[r²SCAN] SiTi3 in I4/mmm: mean Bader effective charge QB of Ti = 0.61 e, mean Bader effective charge QB of Si = -1.84 e
[r²SCAN+rVV10] I6MgU in C2/c: mean Bader effective charge QB of Mg = 1.68 e, mean Bader effective charge QB of U = 1.99 e, mean Bader effective charge QB of I = -0.61 e
[r²SCAN+rVV10] Br6CaRb2Sr in P21/c: mean Bader effective charge QB of Rb = 0.86 e, mean Bader effective charge QB of Sr = 1.58 e, mean Bader effective charge QB of Ca = 1.57 e, mean Bader effective charge QB of Br = -0.81 e
[r²SCAN] AgHf8Ni3 in P4/mmm: mean Bader effective charge QB of Hf = 0.72 e, mean Bader effective charge QB of Ni = -1.39 e, mean Bader effective charge QB of Ag = -1.12 e
[r²SCAN] Ir4MgNb3 in P4/mmm: mean Bader effective charge QB of Mg = 1.60 e, mean Bader effective charge QB of Nb = 1.31 e, mean Bader effective charge QB of Ir = -1.38 e
[r²SCAN] CeCu2NpO2S2 in P4mm: mean Bader effective charge QB of Ce = 2.01 e, mean Bader effective charge QB of Cu = 0.43 e, mean Bader effective charge QB of Np = 2.04 e, mean Bader effective charge QB of O = -1.32 e, mean Bader effective charge QB of S = -1.13 e
[r²SCAN] Pd9InGa2 in P4/mmm: mean Bader effective charge QB of Pd = -0.25 e, mean Bader effective charge QB of In = 0.85 e, mean Bader effective charge QB of Ga = 0.69 e
[r²SCAN] Al5Mg5Sr2 in Pmmm: mean Bader effective charge QB of Sr = 1.27 e, mean Bader effective charge QB of Mg = 1.23 e, mean Bader effective charge QB of Al = -1.74 e
[r²SCAN] Cu4Al in P21/m: mean Bader effective charge QB of Cu = -0.41 e, mean Bader effective charge QB of Al = 1.66 e
[r²SCAN] Fe6GeZn in P-6m2: mean Bader effective charge QB of Fe = 0.09 e, mean Bader effective charge QB of Zn = -0.08 e, mean Bader effective charge QB of Ge = -0.47 e
[r²SCAN+U] CrNa3O8P2 in C2/m: mean Bader effective charge QB of Na = 0.89 e, mean Bader effective charge QB of Cr = 1.98 e, mean Bader effective charge QB of P = 3.86 e, mean Bader effective charge QB of O = -1.55 e
[r²SCAN] V2CP MAX phase in P63/mmc: mean Bader effective charge QB of V = 1.39 e, mean Bader effective charge QB of C = -1.71 e, mean Bader effective charge QB of P = -1.07 e
[r²SCAN] BiNNiSr2 in P4/mmm: mean Bader effective charge QB of Sr = 1.39 e, mean Bader effective charge QB of Ni = 0.13 e, mean Bader effective charge QB of Bi = -1.45 e, mean Bader effective charge QB of N = -1.45 e
[r²SCAN] OSc6Sn2 in P-3m1: mean Bader effective charge QB of Sc = 1.07 e, mean Bader effective charge QB of Sn = -2.41 e, mean Bader effective charge QB of O = -1.56 e
[r²SCAN+rVV10] Ba4P in Fdd2: mean Bader effective charge QB of Ba = 0.50 e, mean Bader effective charge QB of P = -2.00 e
[r²SCAN] ZnGaAlS4 in I-4: mean Bader effective charge QB of Zn = 0.97 e, mean Bader effective charge QB of Ga = 1.33 e, mean Bader effective charge QB of Al = 2.34 e, mean Bader effective charge QB of S = -1.16 e